Simulation summary

WC gives HfPt$_{2}$B$_{2}$ (No. 139) a near-Fermi-level density of states (DOS, window half-width ≈ 0.2 eV) of 0.327 states/eV per atom.

DFT-HSE06 gives Y$_{4}$PdZn$_{2}$Al (No. 166) a theoretical band-gap energy of 0.00 eV.

DFT-HSE06 gives hexagonal diamond silicon (-0.75% equibiaxial strain in (0001)) a theoretical lowest direct bandgap of 1.862 eV. Experimentally, unstrained Si (diamond, Fd-3m) has a smallest direct gap of 3.4 eV (approximate).

BEEF-vdW gives SrAg$_{2}$Al$_{3}$ (No. 191) a V/N of 20.8 Å3/atom.

DFT-r2SCAN gives Cd3MgSTe3 (R3m) an E$_{f}$ of -0.72 eV per atom.

MACE-MPA-0+D3(BJ) (machine-learned potential) gives Mg$_{2}$Zn$_{3}$S$_{4}$Se (No. 119) an E$_{f}$ of -1.05 eV per atom.

PET-OMAD-S (machine-learned potential) predicts that hcp silver (No. 194) (sheared by +2.25% between the [11-20] and [0001] axes) has a lowest zone-center optical phonon frequency (negative if imaginary) of 63.84 cm⁻¹.

DFT-r2SCAN predicts that Be$_{2}$Zn$_{2}$Se$_{3}$S (No. 8) has an E$_{f}$ of -0.92 eV per atom.

DFT-PBEsol gives Mg$_{2}$CdZnTe$_{4}$ (No. 25) a V/N of 32.1 Å3/atom.

DFT-HSE06 gives Cd$_{3}$Zn$_{4}$Se$_{7}$ (No. 160) (-2% equibiaxial strain in (0001)) a V/N of 24.9 Å3/atom.

vdW-DF-cx gives Pt$_{3}$IrSi$_{2}$ (No. 8) a V/N of 15.3 Å3/atom.

DFT-r2SCAN predicts that Zn5SSe4 (R3m) has an ε$_{s}$ of 9.3.

rVV10 predicts that SrRu$_{2}$O$_{6}$ (No. 162) has a V/N of 13.8 Å3/atom.

vdW-DF-cx gives Ti$_{2}$ZrS$_{4}$Se$_{2}$ (No. 156) a near-Fermi-level density of states (DOS, window half-width ≈ 0.2 eV) of 0.209 states/eV per atom.

DFT-PBEsol predicts that Ru$_{2}$Ga$_{3}$ (No. 139) has a V/N of 13.7 Å3/atom.

DFT-HSE06 gives Sr$_{2}$CdO$_{3}$ (No. 71) a theoretical band-gap energy of 3.22 eV.